Simulation summary

V2RhS4Se2 (P3m1) by DFT (LDA) → density of electronic states g(E) within roughly 0.2 eV on either side of the Fermi level 0.707 states/eV per atom, electron spin polarization in an energy window around E_F -23.69 %, largest atomic spin magnetic moment 0.664 μB
hexagonal Ge2Sb2Te5 (#164), [1-100]–[0001] shear strain: +3% by BEEF-vdW (remark: doubtful: the k-mesh, or the interpolation on it, may be too coarse) → density of electronic states g(E) within roughly 0.2 eV on either side of the Fermi level 0.134 states/eV per atom
SnAuCu (#139), +3.6% axial strain in the [100] direction by DFT-PBEsol → density of electronic states g(E) within roughly 0.2 eV on either side of the Fermi level 0.300 states/eV per atom, strain energy 5.578 meV per atom, σ_uniaxial (tensile > 0) 2.920 GPa
IrFeCaGe2 (#119), (100) biaxial strain, ε_∥ = +1.5%, ε_⊥ = 0 by DFT-r2SCAN → density of electronic states g(E) within roughly 0.2 eV on either side of the Fermi level 0.523 states/eV per atom, electron spin polarization in an energy window around E_F -9.15 %, largest atomic spin magnetic moment 2.866 μB, strain energy 5.607 meV per atom, mean biaxial stress (tension positive) 3.331 GPa
V4GaGe (P4/mmm) by WC → density of electronic states g(E) within roughly 0.2 eV on either side of the Fermi level 0.788 states/eV per atom
MgAuY2 (#225), (111) plane strained biaxially by +2% by DFT (LDA) → density of electronic states g(E) within roughly 0.2 eV on either side of the Fermi level 0.891 states/eV per atom, mean carrier speed at the Fermi energy 3.248 10⁵ m/s
Co2W2NbTa3 (#25), in the Ta3NbW2Ru2 lattice by DFT-PBEsol → density of electronic states g(E) within roughly 0.2 eV on either side of the Fermi level 0.930 states/eV per atom, electron spin polarization in an energy window around E_F 13.61 %, largest atomic spin magnetic moment 1.010 μB
RhFe4Nb (#216), UUDD spin arrangement by PBEsol+SOC → density of electronic states g(E) within roughly 0.2 eV on either side of the Fermi level 1.846 states/eV per atom, largest atomic spin magnetic moment 1.280 μB, maximum absolute m_orb over all atomic sites 0.041 μB, ΔE vs. the FM-start solution 133.8 meV per Fe atom
GaAu2Sc3 (#123) by WC → density of electronic states g(E) within roughly 0.2 eV on either side of the Fermi level 0.672 states/eV per atom
Ag5Sn2 (P-1), +1.6% biaxial strain in the (010) plane by DFT-PBEsol → density of electronic states g(E) within roughly 0.2 eV on either side of the Fermi level 0.319 states/eV per atom, strain energy 2.718 meV per atom, mean biaxial stress (tension positive) 1.465 GPa
MoCrPAs3 (#8) by DFT-r2SCAN → density of electronic states g(E) within roughly 0.2 eV on either side of the Fermi level 0.295 states/eV per atom
ZrVS3Se (Pm) by r²SCAN+rVV10 → density of electronic states g(E) within roughly 0.2 eV on either side of the Fermi level 0.323 states/eV per atom, electron spin polarization in an energy window around E_F 80.72 %, arithmetic mean of the Voigt and Reuss shear moduli 23.06 GPa, polycrystalline Young's modulus (Hill) 56.94 GPa, largest atomic spin magnetic moment 1.247 μB, ν_H 0.235